Calculations on Mg solute at the Σ9 (114)[1-10] STGB in bcc W (1.17 solute atoms per nm²) with r2SCAN meta-GGA (remark: this method missed its lab check) yield a segregation energy from its most stable site in bulk W (negative if bound) (most stable site) of -1.36 eV.